Simulation summary

Calculations on rhombohedral ordered Rb1.5Li1.5As [No. 166] with r2SCAN+rVV10 yield a density of 2.91 g/cm³ and an atomization energy per atom of 2.29 eV/atom.